Computed values

Q: What does optB88-vdW//rev-vdW-DF2 give for the reaction CCHC(C)O* + O* → CCC(C)O* + OH* on Mo(110) (remark: not checked against measurements)?
A: The energy change of the surface reaction, each species adsorbed on its own is 1.25 eV.

Q: What does PBEsol give for the Σ5 (210)[001] symmetric tilt grain boundary in diamond-cubic Si (remark: not checked against measurements)?
A: The γGB is 0.338 J/m^2.

Q: What does r²SCAN give for interstitial oxygen (O_i) diffusion in hexagonal NTa (space group No. 187) (at the highest-energy saddle point for 3D diffusion, O coordinated by 1 N and 3 Ta) (remark: rough, from a coarse k-mesh)?
A: The Ω_rel is 9.8 Å3.

Task: estimate the LDA result for the polar Pca2₁ phase of HfO2 with 6.25 cat.% In and compensating vacancies on 1.56% of O sites (Hf30In2O63 SQS (one configuration), (001) film, in-plane strain 0% biaxial, single domain, long axis labelled 1, polarization axis labelled 3 with its sense taken from the fluorite parent) (remark: not checked against measurements).
Answer: C11 409 GPa, C22 405 GPa, C33 402 GPa, C23 141 GPa, C13 135 GPa and C12 169 GPa

Task: estimate the optB88-vdW on rev-vdW-DF2 geometries result for an ordered monolayer of the carboxylic acid C9H18O2 (R-COOH → RCOO* + ½ H2, R = octyl) on clean copper (111) surface (grafting density 5.21 molecules/nm², 2 per simulation cell) (remark: not checked against measurements; noisy by about 0.05 eV).
Answer: φ (uncoated substrate) 5.08 eV

Q: What does ωB97M-V/SMD//B3LYP-D4 give for the aqueous cleavage of the Si-H bond of Si(GeH3)(OH)2-H (a cluster model of SiGe) by OH⁻ (3 further explicit waters, etchant at 1 mol/L, associative path) (remark: this method missed its lab check)?
A: The activation free energy at 25 °C (largest rise from the reactants or any earlier minimum) is 47.6 kJ mol⁻¹, the base-10 logarithm of the per-bond Eyring rate in s⁻¹ at 25 °C and an etchant concentration of 1 mol L⁻¹ is 4.5 and the per-bond log_10(k_TST/L mol⁻¹ s⁻¹) at 25 °C in the dilute limit is 6.3.

Q: What does transition-state theory on HSE06-D3(BJ)//r2SCAN+rVV10 give for the reaction H* + H* → H2(g) (recombinative desorption) at neighbouring atoms of two dimers in one row (Ge-H and Ge-H) on clean Si(001)-(2×1) apart from the reaction site (2.36 nm² supercell) (remark: r2SCAN+rVV10 missed its lab check on barriers; a state with two lone dangling bonds may have a lower, spin-polarized form)?
A: The common logarithm of the reaction rate constant over the barrier (s⁻¹) at T = 400 °C is 1.0, the common logarithm of the reaction rate constant over the barrier (s⁻¹) at T = 600 °C is 3.8, the common logarithm of the reaction rate constant over the barrier (s⁻¹) at T = 800 °C is 5.6 and the common logarithm of the reaction rate constant over the barrier (s⁻¹) at T = 1000 °C is 6.8.

Q: What does r²SCAN give for an In atom (bonded to 6 O; 2.28 Å from the defect) at an O vacancy (charge +2; the missing O was bonded to 1 In and 3 Zn; nearest metals Zn at 2.0 Å, Zn at 2.1 Å, In at 2.3 Å, Zn at 2.6 Å and In at 3.2 Å) in non-crystalline InGaZnO4 (remark: not checked against measurements; a learned potential made the glass; without the cell's charged background, about 0.2 eV higher per unit of positive charge; with the core hole its sign may differ)?
A: The In 1s XPS binding energy shift (initial-state approximation) referenced to the mean of all In sites in the defect-free film is 0.48 eV and the In 1s BE shift (initial state only, same atom, defective minus pristine) is 0.56 eV.